compound & space group & case & functional & remark & result & expt. \\
\hline
MnAu4Zn3 & I4/mmm & - & MACE-MPA-0 (machine-learned potential) & without LO-TO splitting & top optical phonon 169 cm⁻¹ & - \\
SrCu2O3 & Pmmn & +1.6% biaxial strain in the (010) plane & PBEsol & - & volume 13 Å³ per atom & - \\
monoclinic Zr$_{3}$GeP & Cm, No. 8 & 50% unlike-species pairs, Cm ordering & PBEsol & - & volume 20 Å³ per atom & - \\
cubic HfPbS$_{3}$ & Pm$\bar{3}$m, No. 221 & - & WC & - & theoretical smallest direct gap 0.872 eV & - \\
tetragonal CrCs$_{2}$ClBr$_{5}$ & I4mm, No. 107 & AFM, alternating (110) planes & PBEsol & - & net moment 0.0 μB per atom & - \\
orthorhombic SiO$_{2}$ (silica) & Pnma, No. 62 & - & PBEsol & - & mean electron mass 0.48 electron masses & SiO2 (amorphous): electron mass 0.5 m_e (film, tunnelling effective mass, thermally grown thin oxide, Fowler-Nordheim tunnelling) \\
tetragonal LiO$_{2}$Br & P4$_{2}$/ncm, No. 138 & +2.4% isotropic strain within the (001) plane & SCAN & - & theoretical smallest direct gap 2.047 eV & - \\
trigonal VMoW$_{2}$Te$_{8}$ & P3m1, No. 156 & -0.75% isotropic strain within the (0001) plane & r2SCAN+rVV10 & - & largest spin moment on one atom 1.191 μB; energy relative to the unstrained cell 1.430 meV/atom; mean in-plane stress, positive in tension -1.156 GPa & - \\
rhombohedral AuK$_{2}$Cs$_{3}$P$_{2}$ & R$\bar{3}$m, No. 166 & - & r2SCAN & - & energy of formation -0.5 eV per atom & - \\
monoclinic SnMgCSe & C2, No. 5 & - & MACE-MPA-0 (machine-learned potential) & - & volume 21 Å³ per atom & - \\
tetragonal In$_{6}$NiCuPd$_{8}$ & I4/mmm, No. 139 & - & SevenNet-l3i5 (machine-learned potential) & - & elastic constant C11 169.0 GPa; elastic constant C12 80.98 GPa; elastic constant C13 122.3 GPa; elastic constant C33 156.1 GPa; elastic constant C44 32.46 GPa & - \\
Ta2CrFeRu2 & C2/m, #12 & - & r2SCAN & doubtful & density of states within about 0.2 eV of the Fermi level 0.981 states/eV per atom; spin polarisation near the Fermi level -21.20 %; largest spin moment on one atom 2.486 μB & - \\
In3AsS3 & Cm & -1.5% biaxial strain in the (010) plane & r2SCAN & - & theoretical smallest direct gap 0.897 eV & - \\
orthorhombic Zn$_{3}$Co$_{2}$Mn & Cmmm, No. 65 & +0.5% isotropic strain within the (001) plane & r2SCAN & - & net moment 1.0 μB per atom & - \\
tetragonal AuCs$_{2}$H$_{5}$ & I4mm, No. 107 & -1% isotropic strain within the (001) plane & TASK & - & theoretical band gap 2.6 eV & - \\
YAg2Al2 & I4/mmm & - & GAM & doubtful: it relaxed to a cell whose proportions differ from the given one's by over 8% & volume 20 Å³ per atom & - \\
C12H24MnN6O2S4 & P21/c & at 2 GPa & optB88-vdW+U & - & largest spin moment on one atom 4.569 μB & - \\
NbMoCu3Al3 & Pmm2 & -2.4% uniaxial strain along [001] & OFR2 & - & theoretical band gap 0.0 eV & - \\
Ca3STe2 & P-3m1 & - & AM05 & - & mean electron mass 0.37 electron masses & - \\
GePS & C2/m & - & r2SCAN+rVV10 & - & density 3.351 g/cm³; mean distance to the nearest neighbour 2.252 Å; lattice constant a 13.98 Å; lattice constant b 3.199 Å; lattice constant c 6.708 Å; β of the conventional cell 116.3 ° & - \\
tetragonal GaIr$_{3}$La$_{2}$Si$_{4}$ & P$\bar{4}$m2, No. 115 & at 6 gigapascals & HSE06 & - & theoretical band gap 0.0 eV & - \\
rhombohedral SnHf$_{3}$O$_{8}$ & R$\bar{3}$m, No. 166 & - & HSE06 & - & theoretical band gap 4.3 eV & - \\
Tl2Cu2ZrSe4 & C2/m & - & r2SCAN & doubtful: the gap is so narrow that the bands may be inverted & mean electron mass 0.34 electron masses & - \\
Rb2Al2BiAsH2 & Pm, No. 6 & - & N12-SX & - & theoretical band gap 2.0 eV & - \\
cubic InY$_{3}$N & Pm$\bar{3}$m, No. 221 & keeping the Y$_{3}$TiN lattice & SevenNet-l3i5 (machine-learned potential) & - & longitudinal speed of sound in a polycrystal 4.783 km/s; transverse speed of sound in a polycrystal 2.653 km/s; elastic Debye temperature 311.0 K & - \\
monoclinic BiAgTe & C2/c, No. 15 & - & r2SCAN & - & density 8.087 g/cm³; mean distance to the nearest neighbour 2.810 Å; lattice constant a 12.20 Å; lattice constant b 4.737 Å; lattice constant c 13.03 Å; β of the conventional cell 104.2 ° & - \\
WTe2 & Cmce & - & LDA & - & volume 24 Å³ per atom & - \\
CsGeO6I & P312 & - & HSE06 & - & theoretical smallest direct gap 4.850 eV; hole mass (harmonic mean over directions) 2.297 m_e & - \\
BaSiO3 & P212121 & -2.4% biaxial strain in the (001) plane & SCAN0 & - & theoretical smallest direct gap 7.648 eV; median energy of the optical transitions 14.46 eV & - \\
Ni5Ag3In4 & P3m1 & - & PBEsol & - & volume 15 Å³ per atom & - \\
triclinic C$_{22}$H$_{32}$Se$_{4}$ & P$\bar{1}$, No. 2 & keeping the C$_{22}$H$_{32}$S$_{4}$ lattice & SCAN+rVV10 & - & hole mass (harmonic mean over directions) 1.351 m_e & - \\
NbCu8 & I4/mmm & - & PET-OMat-S (machine-learned potential) & - & bulk modulus 141 GPa & - \\